AlGaSb₂ [P-4m2, No. 115] was studied in DFT-r2SCAN, where its ρ_calc equals 4.84 g/cm3, its E_hull (compound itself excluded from the hull) equals 3 meV per atom and its cohesive energy of the solid equals 3.12 eV/atom.

Within r2SCAN+rVV10, BaPbF6 [P-1] is found to have a ρ_calc of 6.44 g/cm3 and a cohesive energy of the solid of 4.32 eV/atom.

La₂CF [R-3m, No. 166] was studied in DFT-r2SCAN, where its ρ_calc equals 6.54 g/cm3, its E_hull (compound itself excluded from the hull) equals 3 meV per atom, its cohesive energy of the solid equals 5.76 eV/atom and its total DOS at the Fermi energy equals 0.37 per eV per atom.

Within DFT-r2SCAN, antimony phosphide [Fm-3m, No. 225] is found to have a ρ_calc of 5.78 g/cm3, an E_hull (compound itself excluded from the hull) of 162 meV per atom, a cohesive energy of the solid of 2.80 eV/atom and a total DOS at the Fermi energy of 0.32 per eV per atom.

La₂PbSe₄ [I-42d, No. 122] was studied in r2SCAN+rVV10, where its ρ_calc equals 7.04 g/cm3, its E_hull (compound itself excluded from the hull) equals 9 meV per atom and its cohesive energy of the solid equals 5.06 eV/atom.

PtSr₂Br₂ [R-3m, No. 166] was studied in rev-vdW-DF2, where its ρ_calc equals 5.32 g/cm3 and its E_hull (compound itself excluded from the hull) equals 140 meV per atom.

PtHgO [R3m, No. 160] was studied in optB86b-vdW, where its ρ_calc equals 15.36 g/cm3, its E_hull (compound itself excluded from the hull) equals 542 meV per atom and its total DOS at the Fermi energy equals 0.55 per eV per atom.

Within DFT-r2SCAN, Cr₂AgLi₃O₈ [P-4, No. 81] is found to have a ρ_calc of 3.21 g/cm3, an E_hull (compound itself excluded from the hull) of 46 meV per atom and a cohesive energy of the solid of 4.52 eV/atom.

Within r2SCAN+rVV10, InSr₂Ge [Amm2, No. 38] is found to have a ρ_calc of 4.71 g/cm3, an E_hull (compound itself excluded from the hull) of 9 meV per atom, a cohesive energy of the solid of 3.31 eV/atom and a total DOS at the Fermi energy of 0.28 per eV per atom.

PdLi₃NaH₄ [P-43m, No. 215] was studied in DFT-r2SCAN, where its ρ_calc equals 2.16 g/cm3, its E_hull (compound itself excluded from the hull) equals 54 meV per atom and its cohesive energy of the solid equals 2.51 eV/atom.

Cd₃La [Fm-3m, No. 225] was studied in DFT-r2SCAN, where its ρ_calc equals 7.89 g/cm3, its E_hull (compound itself excluded from the hull) equals 20 meV per atom and its total DOS at the Fermi energy equals 0.40 per eV per atom.

Within DFT-r2SCAN, TiMgNa₂S₄ [P2, No. 3] is found to have a ρ_calc of 2.69 g/cm3, an E_hull (compound itself excluded from the hull) of 8 meV per atom and a cohesive energy of the solid of 4.09 eV/atom.